Simulation summary

RbKBeI4 [P2_1/m, #11] was studied in r2SCAN+rVV10, where its formation energy relative to the convex hull equals 0.0 meV atom⁻¹, its cohesive energy equals 2.92 eV/atom, its density equals 3.92 g/cc and its ΔH_f (incl. SOC) equals -1.264 eV/atom.

HfTaMo [Imma, #74] was studied in r2SCAN, where its unsigned quadrupole coupling constant (QCC) of Ta equals 339 MHz, its highest Ta NQR frequency equals 71.7 MHz, its Mo-site V_zz equals 5.25 ×10²¹ V/m², its asymmetry parameter η of the Mo EFG tensor equals 0.27, its unsigned quadrupole coupling constant (QCC) of Mo equals 2.79 MHz and its highest Mo NQR frequency equals 0.827 MHz.

Within r2SCAN, dicopper sulfide [Imm2, #44] is found to have a DOS at E_F of 0.005 per eV per atom.

europium borohydride [Fdd2, #43] was studied in r2SCAN, where its site-resolved magnetic moment (Eu) equals 6.72 μ_B.

K2LiPuCl5 [Cmc2_1, #36] was studied in r2SCAN+U, where its site-resolved magnetic moment (Pu) equals 5.44 μ_B.

Within r2SCAN, La2RhB10 [Pbam, #55] is found to have a d_NN(B–B) of 1.70 Å, a shortest Rh–B distance of 2.24 Å and a shortest La–B distance of 2.96 Å.

BaCo2Ge2 [I4/mmm, #139] was studied in r2SCAN, where its DOS at E_F equals 0.29 per eV per atom.

Fr2AmF8 [I4/mmm, #139] was studied in r2SCAN, where its enthalpy of formation equals -2.80 eV/atom.

Within r2SCAN, Ce2Ni3BeSi4 [P-4m2, #115] is found to have an average Bader volume per Ce atom of 18.5 Å^3, an average Bader volume per Ni atom of 14.4 Å^3, an average Bader volume per Be atom of 3.4 Å^3 and an average Bader volume per Si atom of 16.7 Å^3.

LiZnCrF6 [P-31c] was studied in r2SCAN+U, where its effective density of states in the valence band at room temperature equals 2.6e+21 per cm³, its spacing between the uppermost valence band and the next one of like spin equals 0.00 eV and its E_VBM − E_VBM(opposite spin) equals 1.55 eV.

Within HSE06, Rb2K3RuO6 [C2/m, #12] is found to have a calculated minimum vertical gap between the valence and conduction bands of 1.50 eV.

PuHfO3 [Pnma, #62] was studied in r2SCAN+U, where its average Bader volume per Pu atom equals 19.9 Å^3, its average Bader volume per Hf atom equals 9.9 Å^3 and its average Bader volume per O atom equals 12.7 Å^3.

MnRhTe4 [P2/m] was studied in r2SCAN+rVV10, where its stiffness matrix element C46 equals -9.2 GPa.

Within r2SCAN, SrNiIrAl5 [Imm2] is found to have a worst-axis ρ_0λ of 22.1 ×10⁻¹⁶ Ω m².

Within r2SCAN+rVV10, SrYAgTe2Se [Cmcm] is found to have an average Bader volume per Ag atom of 21.3 Å^3, an average Bader volume per Sr atom of 20.2 Å^3, an average Bader volume per Y atom of 15.9 Å^3, an average Bader volume per Te atom of 41.3 Å^3 and an average Bader volume per Se atom of 31.1 Å^3.

YZn2Al [Cmcm, #63] was studied in r2SCAN, where its imaginary part of the interband dielectric function at 3 eV equals 14 and its imaginary part of the interband dielectric function at 5 eV equals 7.6.